Computed values

[rev-vdW-DF2] otherwise H-covered Si(110), band of the bend of SiH bonded to Ge and two Si (2 modes per cell) at the reacting site before the step GeH3* → GeH* + H2(g) (at two bonded surface atoms (Ge-GeH3 and Ge-H)), 1.3 nm² cell (remark: not checked against measurements): absolute IR intensity A per cell (E-field perpendicular to the surface) = 1.1 km/mol
[rev-vdW-DF2] (101) surface of α-cristobalite SiO2 with 4.9 Q³ silanols/nm², band of the rock of CH2 bonded to C and N (mixed with the rock of CH3 bonded to C; rock of CH3 bonded to N; the higher in wavenumber of 2 such; one mode per cell) at the reacting site after the step O-H* + Hf(NEtMe)4 → O-Hf(NEtMe)3* + HNEtMe, supercell cross-section 1.6 nm² (remark: not checked against measurements; the product may have lower forms): absolute IR intensity A per cell (E-field perpendicular to the surface) = 0.5 km/mol